With DFT-LDA, we obtain for Gd-doped polar orthorhombic HfO₂ (Pca2₁) with Gd on 6.25% of cation sites and charge-compensating vacancies on 1.56% of O sites ((111) film with ε_xx = ε_yy = -2% in the film plane, one quasirandom Hf₃₀Gd₂O₆₃ supercell, monodomain, index 1 for the long axis, index 3 for the polarization direction relative to fluorite) (remark: not checked against measurements) a substrate-clamped piezoelectric constant d33,f in the out-of-plane direction of -2.79 pm/V.
With r²SCAN+rVV10, we obtain for wz-GaN with a cation-site La concentration of 16.7% ((0001) thin film under +1% biaxial strain, one quasirandom Ga₄₀La₈N₄₈ supercell, monodomain state) (remark: this method missed its lab check) a substrate-clamped piezoelectric constant d33,f in the out-of-plane direction of 3.73 pm/V.
Calculations on polar orthorhombic (Pca21) ZrO2 with La on 12.5% of the cation sites and Nb on 12.5% of the cation sites (stress-free, one quasi-random Zr24La4Nb4O64 cell, single domain, axis 1 the long one and 3 along the polarization as counted from fluorite) with DFT-LDA (remark: not checked against measurements) yield a d33,f of a substrate-clamped film along the c axis of -5.28 pm/V.
Calculations on polar orthorhombic (Pca21) Hf0.5Zr0.5O2 with Ge on 6.25% of the cation sites ((111) film at +2% biaxial strain, one quasi-random Hf15Zr15Ge2O64 cell, single domain, axis 1 the long one and 3 along the polarization as counted from fluorite) with DFT (r2SCAN) (remark: not checked against measurements; functionals disagree widely) yield a substrate-clamped piezoelectric constant d33,f in the out-of-plane direction of -0.52 pm/V.
With DFT (r2SCAN), we obtain for w-Al₀.₇₅Sc₀.₂₅N with 6.25% O on the anion sublattice and 2.08% compensating vacancies on the cation sublattice ((0001) thin film under +2% biaxial strain, one quasirandom Al₃₅Sc₁₂N₄₅O₃ supercell, monodomain state) (remark: the same calculation in r2SCAN+rVV10 missed its lab check) a substrate-clamped piezoelectric constant d33,f in the out-of-plane direction of 12.06 pm/V.
Calculations on (Zn, Hf)-codoped w-AlN with Zn on 8.33% and Hf on 8.33% of cation sites ((0001) thin film under -2% biaxial strain, one quasirandom Al₄₀Zn₄Hf₄N₄₈ supercell, monodomain state) with DFT (r2SCAN) (remark: the same calculation in r2SCAN+rVV10 missed its lab check) yield a substrate-clamped piezoelectric constant d33,f in the out-of-plane direction of 3.60 pm/V.
Calculations on (Ca, Hf)-codoped w-AlN with Ca on 16.7% and Hf on 16.7% of cation sites ((0001) thin film under +1% biaxial strain, one quasirandom Al₃₂Ca₈Hf₈N₄₈ supercell, monodomain state) with DFT (PBEsol) (remark: the same calculation in r2SCAN+rVV10 missed its lab check) yield a substrate-clamped piezoelectric constant d33,f in the out-of-plane direction of 11.33 pm/V.
With DFT (PBEsol), we obtain for wz-GaN with a cation-site Gd concentration of 16.7% ((0001) thin film under -1% biaxial strain, one quasirandom Ga₄₀Gd₈N₄₈ supercell, monodomain state) (remark: the same calculation in r2SCAN+rVV10 missed its lab check) a substrate-clamped piezoelectric constant d33,f in the out-of-plane direction of 3.38 pm/V.
Calculations on Ca-doped polar orthorhombic ZrO₂ (Pca2₁) with Ca on 3.12% of cation sites and charge-compensating vacancies on 1.56% of O sites ((111) film with ε_xx = ε_yy = +1% in the film plane, one quasirandom Zr₃₁CaO₆₃ supercell, monodomain, index 1 for the long axis, index 3 for the polarization direction relative to fluorite) with DFT (r2SCAN) (remark: not checked against measurements) yield a substrate-clamped piezoelectric constant d33,f in the out-of-plane direction of -1.62 pm/V.
With DFT (PBEsol), we obtain for (Mg, Ta)-codoped w-AlN with Mg on 25% and Ta on 12.5% of cation sites ((0001) thin film under 0% biaxial strain, one quasirandom Al₃₀Mg₁₂Ta₆N₄₈ supercell, monodomain state) (remark: the same calculation in r2SCAN+rVV10 missed its lab check) a substrate-clamped piezoelectric constant d33,f in the out-of-plane direction of 10.28 pm/V.
Calculations on wurtzite GaN with Sc on 41.7% of the cation sites ((0001) film at +3% biaxial strain, one quasi-random Ga28Sc20N48 cell, single domain) with r²SCAN+rVV10 (remark: this method missed its lab check) yield a substrate-clamped piezoelectric constant d33,f in the out-of-plane direction of 24.22 pm/V.
With DFT-LDA, we obtain for wz-GaN with a cation-site Sc concentration of 8.33% ((0001) thin film under +2% biaxial strain, one quasirandom Ga₄₄Sc₄N₄₈ supercell, monodomain state) (remark: the same calculation in r2SCAN+rVV10 missed its lab check) a substrate-clamped piezoelectric constant d33,f in the out-of-plane direction of 4.38 pm/V.
With r²SCAN+rVV10, we obtain for Ga-doped polar orthorhombic ZrO₂ (Pca2₁) with Ga on 6.25% of cation sites and charge-compensating vacancies on 1.56% of O sites ((111) film with ε_xx = ε_yy = -1% in the film plane, one quasirandom Zr₃₀Ga₂O₆₃ supercell, monodomain, index 1 for the long axis, index 3 for the polarization direction relative to fluorite) (remark: not checked against measurements; the polar phase is strongly distorted; functionals disagree widely) a substrate-clamped piezoelectric constant d33,f in the out-of-plane direction of -10.91 pm/V.
With r²SCAN+rVV10, we obtain for Y-doped polar orthorhombic ZrO₂ (Pca2₁) with Y on 6.25% of cation sites and charge-compensating vacancies on 1.56% of O sites ((001) film with ε_xx = ε_yy = +2% in the film plane, one quasirandom Zr₃₀Y₂O₆₃ supercell, monodomain, index 1 for the long axis, index 3 for the polarization direction relative to fluorite) (remark: not checked against measurements) a substrate-clamped piezoelectric constant d33,f in the out-of-plane direction of -6.21 pm/V.
Calculations on polar orthorhombic (Pca21) HfO₂ ((111) film, -1% biaxial strain, single domain, axis 1 = long axis, axis 3 ∥ P (fluorite reference)) with DFT (r2SCAN) (remark: not checked against measurements) yield a substrate-clamped piezoelectric constant d33,f in the out-of-plane direction of -2.30 pm/V.
Calculations on polar orthorhombic (Pca21) Hf₀.₅Zr₀.₅O₂ with Ce on 6.25% of the cation sites ((111) film with ε_xx = ε_yy = +1% in the film plane, one quasirandom Hf₁₅Zr₁₅Ce₂O₆₄ supercell, monodomain, index 1 for the long axis, index 3 for the polarization direction relative to fluorite) with DFT-LDA (remark: not checked against measurements) yield a substrate-clamped piezoelectric constant d33,f in the out-of-plane direction of -1.61 pm/V.